{"compound": "amorphous In-Zn oxide (In:Zn = 1:2)", "system": "O atom (neighbours Zn at 1.91 Å (which has 4 O), Zn at 1.93 Å (4 O), In at 2.15 Å (5 O); 3.14 Å from the defect) at an O vacancy (charge +2; the missing O was bonded to 1 In and 3 Zn; nearest metals Zn at 2.5 Å, In at 2.8 Å, Zn at 2.9 Å, Zn at 3.0 Å and Zn at 3.1 Å)", "method": "LAK ΔSCF on r²SCAN geometries", "remark": "not checked against measurements; a learned potential made the glass; without the cell's charged background, about 0.2 eV higher per unit of positive charge", "core-level O 1s binding-energy shift (relative to its element's mean in the defect-free film) [eV]": -0.27}
{"compound": "amorphous multicomponent oxide with In, Ga and Zn cations in a mole ratio of 2:1:1", "system": "O atom (neighbours Ga at 1.91 Å (which has 5 O), Ga at 2.02 Å (4 O), In at 2.12 Å (6 O), In at 2.43 Å (7 O); 2.51 Å from the defect) at an O vacancy with one H 2.1 Å away (charge -1; as H on metal; the missing O was bonded to 2 Ga and 1 Zn; the metals nearest to the vacant site are Ga at 1.6 Å, Zn at 1.9 Å, Ga at 1.9 Å, Ga at 2.7 Å and Zn at 3.4 Å)", "method": "r²SCAN ΔSCF", "remark": "not checked against measurements; a learned potential made the glass; it may ionize in a larger cell; metals trap two of the electrons, and in HSE06 such forms are almost never as stable as charge +1; without the cell's charged background, about 0.2 eV higher per unit of positive charge", "core-level O 1s binding-energy shift (relative to its element's mean in the defect-free film) [eV]": 0.08}
{"compound": "baddeleyite (ZrO2)", "system": "complex formed by a Cl-on-O substitution and a Si-on-Zr substitution, charge +1, on the O site with 3 Zr at 2.05 to 2.16 Å, atom: O with 1 Si at 1.71 Å and 3 Zr at 2.14 to 2.32 Å, 1.7 Å from the defect", "method": "r²SCAN ΔSCF", "remark": "such values missed their lab check", "core-level O 1s binding-energy shift (relative to the same site in the perfect crystal) [eV]": 1.05, "core-level O 1s binding-energy shift (relative to the mean over O's sites in the perfect crystal) [eV]": 1.28, "initial-state part of the O 1s shift (relative to the same site in the perfect crystal) [eV]": 0.59, "final-state (screening) part of the O 1s shift (relative to the same site in the perfect crystal) [eV]": 0.46}
{"compound": "amorphous In-Ga-O with In:Ga = 1:2", "system": "O atom (neighbours Ga at 1.86 Å (which has 4 O), Ga at 1.89 Å (4 O), In at 2.17 Å (6 O)), pristine, quenched model 7", "method": "HSE06 ΔSCF on r²SCAN geometries", "remark": "not checked against measurements; a learned potential made the glass", "core-level O 1s binding-energy shift (relative to its element's mean in the defect-free film) [eV]": 0.07}
{"compound": "amorphous multicomponent oxide with In, Ga and Zn cations in a mole ratio of 2:1:2", "system": "O atom (of a hydroxyl; neighbours Zn at 1.96 Å (which has 4 O), Zn at 1.96 Å (4 O), Zn at 2.19 Å (5 O); H at 0.978 Å; 0.98 Å from the defect) at interstitial H (charge +1; as a hydroxyl; nearest metals Zn at 2.4 Å, Zn at 2.5 Å, Zn at 2.5 Å, In at 2.6 Å and In at 3.0 Å)", "method": "r²SCAN ΔSCF", "remark": "a learned potential made the glass; includes a lasting rearrangement of the glass; without the cell's charged background, about 0.2 eV higher per unit of positive charge", "core-level O 1s binding-energy shift (relative to its element's mean in the defect-free film) [eV]": 1.44}
{"compound": "Hf1 O4 Si1", "space_group": "#141", "system": "complex formed by a P-on-Si substitution and an Y-on-Hf substitution, charge -2, atom: O with 1 P at 1.57 Å, 1 Y at 2.25 Å and 1 Hf at 2.26 Å, 1.5 Å from the defect", "method": "r²SCAN ΔSCF", "remark": "such values missed their lab check", "core-level O 1s binding-energy shift (relative to the perfect crystal) [eV]": -0.53, "initial-state part of the O 1s shift (relative to the perfect crystal) [eV]": -0.46, "final-state (screening) part of the O 1s shift (relative to the perfect crystal) [eV]": -0.07}
{"compound": "amorphous Si3N4 surface bearing 4.3 F nm⁻² and 4.3 NH nm⁻²", "system": "O atom (in C2H3O2; bonded to C; accepting an H bond from N) of reacted acetic acid (split into C2H3O2 (on Si) and H (on N)), adsorption density 0.86 nm⁻²", "method": "r²SCAN ΔSCF on r²SCAN+rVV10 geometries", "remark": "not checked against measurements; one small patch, and a learned potential made the glass; the surface is metastable, as it has a lower form; other products may be lower", "core-level O 1s binding-energy shift (relative to O bonded to C in gaseous AcOH) [eV]": -1.11, "initial-state part of the O 1s shift (relative to O bonded to C in gaseous AcOH) [eV]": 0.48, "final-state (screening) part of the O 1s shift (relative to O bonded to C in gaseous AcOH) [eV]": -1.59}
{"compound": "amorphous multicomponent oxide with In, Ga and Zn cations in a mole ratio of 1:2:1", "system": "O atom (of a hydroxyl; neighbours Ga at 1.93 Å (which has 5 O), Ga at 1.93 Å (4 O); H at 0.970 Å; 0.97 Å from the defect) at interstitial H (charge +1; as a hydroxyl; nearest metals Ga at 2.5 Å, Ga at 2.5 Å, Zn at 2.9 Å, In at 3.0 Å and In at 4.0 Å)", "method": "HSE06 ΔSCF on r²SCAN geometries", "remark": "a learned potential made the glass; includes a lasting rearrangement of the glass; without the cell's charged background, about 0.2 eV higher per unit of positive charge", "core-level O 1s binding-energy shift (relative to its element's mean in the defect-free film) [eV]": 2.14}
{"compound": "amorphous multicomponent oxide with In, Ga and Zn cations in a mole ratio of 5:1:6", "system": "O atom (neighbours Ga at 1.94 Å (which has 5 O), In at 2.04 Å (6 O), In at 2.09 Å (5 O); 2.55 Å from the defect) at interstitial H (charge -1; as H on metal; nearest metals In at 1.8 Å, In at 1.9 Å, In at 2.8 Å, Ga at 3.1 Å and In at 3.5 Å)", "method": "HSE06 ΔSCF on r²SCAN geometries", "remark": "not checked against measurements; a learned potential made the glass; usually not the lowest form at this charge; includes a lasting rearrangement of the glass; without the cell's charged background, about 0.2 eV higher per unit of positive charge", "core-level O 1s binding-energy shift (relative to its element's mean in the defect-free film) [eV]": -0.80}
{"compound": "amorphous InGaZnO4", "system": "O atom (neighbours Ga at 1.77 Å (which has 4 O), Ga at 1.82 Å (4 O); 3.6 Å from the defect) at an O vacancy with one H 2.1 Å away (charge -1; as H on metal; the missing O was bonded to 1 Ga and 2 Zn; the metals nearest to the vacant site are Zn at 1.4 Å, Ga at 1.6 Å, Zn at 2.8 Å, Zn at 3.4 Å and Zn at 3.6 Å)", "method": "r²SCAN ΔSCF", "remark": "not checked against measurements; a learned potential made the glass; metals trap two of the electrons, and in HSE06 such forms are almost never as stable as charge +1; without the cell's charged background, about 0.2 eV higher per unit of positive charge", "core-level O 1s binding-energy shift (relative to its element's mean in the defect-free film) [eV]": -0.18}
{"compound": "monoclinic HfO2", "system": "complex formed by a Sr-on-Hf substitution and the Cu interstitial, charge +1, atom: O with 1 Cu at 1.83 Å, 2 Hf at 2.07 to 2.25 Å and 1 Sr at 2.37 Å, 1.8 Å from the defect", "method": "PBEsol ΔSCF on r²SCAN geometries", "remark": "such values missed their lab check; less sure, as charge may have moved towards the hole", "core-level O 1s binding-energy shift (relative to the same site in the perfect crystal) [eV]": 0.53, "core-level O 1s binding-energy shift (relative to the mean over O's sites in the perfect crystal) [eV]": 0.29}
{"compound": "amorphous In-Ga-Zn oxide (In:Ga:Zn = 1:3:6)", "system": "O atom (neighbours Ga at 1.83 Å (which has 4 O), Zn at 1.93 Å (4 O), Zn at 1.98 Å (4 O); 2.61 Å from the defect) at interstitial H (charge -1; as H on metal; nearest metals Ga at 1.6 Å, Ga at 2.0 Å, Ga at 2.9 Å, In at 3.0 Å and Zn at 3.3 Å)", "method": "r²SCAN ΔSCF", "remark": "not checked against measurements; a learned potential made the glass; usually not the lowest form at this charge; without the cell's charged background, about 0.2 eV higher per unit of positive charge", "core-level O 1s binding-energy shift (relative to its element's mean in the defect-free film) [eV]": -0.47}
{"compound": "amorphous form of In2O3", "system": "O atom (neighbours In at 2.16 Å (which has 6 O), In at 2.19 Å (6 O), In at 2.19 Å (4 O), In at 2.35 Å (6 O); 2.59 Å from the defect) at interstitial H (charge -1; as H on metal; nearest metals In at 1.9 Å, In at 2.7 Å, In at 2.9 Å, In at 3.1 Å and In at 3.2 Å)", "method": "r²SCAN ΔSCF", "remark": "not checked against measurements; a learned potential made the glass; usually not the lowest form at this charge; without the cell's charged background, about 0.2 eV higher per unit of positive charge", "core-level O 1s binding-energy shift (relative to its element's mean in the defect-free film) [eV]": -0.06}
{"compound": "non-crystalline HfO2 layer over a non-crystalline InGaZnO4 underlayer", "system": "O atom (bonded to 1 Ga at 1.85 Å, 1 Zn at 1.96 Å and 1 In at 2.15 Å; 2.6 Å from the defect's centre; 5.2 Å into the amorphous InGaZnO4 from the interface) at an O vacancy (charge 0; 6.3 Å into the amorphous InGaZnO4 from the interface) in a stack", "method": "HSE06 ΔSCF", "remark": "atoms' shifts narrowly missed their lab check; one small model of the interface; includes a wider rearrangement of the stack", "core-level O 1s binding-energy shift (relative to the mean line inside the amorphous InGaZnO4 without the defect) [eV]": -0.35}
{"compound": "hydroxylated β-Ga2O3(010), with 5.8 terminal OH and 5.8 bridging OH per nm²", "system": "O atom (in CHO2; bonded to C, and to Ga of the surface; accepting an H bond from O) of reacted HCOOH (split into CHO2 (on Ga) and H (on O)), coverage 0.73 per nm²", "method": "HSE06 ΔSCF on r²SCAN+rVV10 geometries", "remark": "not checked against measurements; other products may be lower", "core-level O 1s binding-energy shift (relative to O bonded to C in gaseous HCOOH) [eV]": -1.72}
{"compound": "fluorinated anatase TiO2(101), with 5.2 terminal F and 5.2 bridging F per nm²", "system": "O atom (bonded to H and C; donating an H bond to F) of intact adsorbed acetic acid, coverage 0.86 per nm²", "method": "PBEsol ΔSCF on r²SCAN+rVV10 geometries", "remark": "not checked against measurements", "core-level O 1s binding-energy shift (relative to O bonded to H and C in gaseous AcOH) [eV]": 0.32}